DFT results

r2SCAN+rVV10 run on tetragonal Pd29Se4 (space group P-42m) finished: Wulff-averaged surface energy = 1.10 J/m2, Wulff area ratio A_{hkl}/A_total for the dominant form = 46 %, ECS flatness = 2.42, elongation ratio of the Wulff shape = 1, sphericity Ψ of the equilibrium particle shape = 0.82, nanoparticle formation energy (size 5 nm) = 0.095 eV/atom
r2SCAN+rVV10 run on MgIn2SnSb4 (space group I-42m) finished: Wulff-averaged surface energy = 0.60 J/m2, Wulff area ratio A_{hkl}/A_total for the dominant form = 40 %, ECS flatness = 1, elongation ratio of the Wulff shape = 1.01, sphericity Ψ of the equilibrium particle shape = 0.96, nanoparticle formation energy (size 5 nm) = -0.034 eV/atom
r2SCAN meta-GGA run on tetragonal Zr2Si2SbTe (space group P4/nmm) finished: Wulff-averaged surface energy = 0.69 J/m2, Wulff area ratio A_{hkl}/A_total for the dominant form = 55 %, ECS flatness = 2.81, elongation ratio of the Wulff shape = 1, sphericity Ψ of the equilibrium particle shape = 0.77, nanoparticle formation energy (size 5 nm) = -0.589 eV/atom
r2SCAN+rVV10 run on orthorhombic NaNd12Te14 (space group Pmm2) finished: Wulff-averaged surface energy = 0.43 J/m2, Wulff area ratio A_{hkl}/A_total for the dominant form = 62 %, ECS flatness = 2.93, elongation ratio of the Wulff shape = 1.06, sphericity Ψ of the equilibrium particle shape = 0.73, nanoparticle formation energy (size 5 nm) = -1.511 eV/atom